Calculated properties

Crystal, System, Functional, Remark, Potential energy change ΔE_pot from the resting slab and far-off projectile [eV]
dimerized Si(100) (2×1) with a single F chemisorbed on every dimer atom, "one impact of a neutral 15 eV Ar atom, incident along the normal, on a line that passes 1.31 Å from Si 2.5 Å below the top and 0.63 Å from Si 3.9 Å below the top, slab at 0 K, at the moment of the greatest force on the projectile", RPBE on r2SCAN geometries, "not checked against measurements; one trajectory, not a mean", 8.52
bare W(110), "one impact of a neutral 25 eV Cl atom, incident along the normal, on a line that passes 0.87 Å from W at the top and 0.84 Å from W 2.1 Å below the top, slab at 0 K, at the moment of the greatest force on the projectile", RPBE on r2SCAN geometries, "not checked against measurements; one trajectory, not a mean", 14.22
"fluorinated monoclinic HfO2(-111), with 18.3 F per nm²", "one impact of a neutral 25 eV H atom, incident along the normal, aimed at a point 0.1 Å from the highest Hf atom, on a line that passes 0.54 Å from F 1.8 Å above the top and 0.10 Å from Hf at the top, slab at 0 K, at the moment of the greatest force on the projectile", r2SCAN, "not checked against measurements; one trajectory, not a mean", 11.68
graphite(0001), "one impact of a neutral 5 eV Ar atom, incident at 45° from the normal, on a line that passes 1.47 Å from C at the top and 0.92 Å from C at the top, slab at 0 K, at the moment of the greatest force on the projectile", r2SCAN+rVV10 on r2SCAN geometries, "not checked against measurements; one trajectory, not a mean", 1.74